Computed values

LiMg6Ga2AlTe9 (space group C222)
functional: r2SCAN+rVV10 with independent particles and HSE06's gap
difference in optical absorption threshold between polarizations: 0.92 eV
ε_∞ (IPA): 7.36
theoretical maximum solar cell efficiency for a film 500 nm thick: 25.1 %
optical absorption coefficient α at 589 nm: 4.01 per μm